Calculated properties

lead magnesium oxide PbMgO2 [P4/nmm] by AM05 -> E_form -1.56 eV atom⁻¹
ordered W0.5Mo0.5S1.75Se0.25 [P3m1] by PBE+D3(BJ) -> E_form -0.94 eV atom⁻¹
ordered K0.5Li0.5Ta0.5Nb0.5O3 [R3] by revPBE (remark: doubtful) -> E_form -2.39 eV atom⁻¹
NbW3O8 [P2/m] by revPBE (remark: doubtful: it includes the strain energy of another functional's geometry) -> E_form -1.84 eV atom⁻¹
Li2TaAsO6 [R3] by MACE-MPA-0 (machine-learned potential) -> E_form -2.23 eV atom⁻¹
cobalt nickel silicide CoNiSi4 [R-3m] by MS2 (remark: doubtful: it includes the strain energy of another functional's geometry) -> E_form -0.28 eV atom⁻¹
cubic lead zirconium oxide, starting from the Pm-3m structure by SevenNet-0 (machine-learned potential) -> E_form -2.41 eV atom⁻¹
intermetallic AuNiPdSn [P3m1] by SevenNet-l3i5 (machine-learned potential) -> E_form -0.06 eV atom⁻¹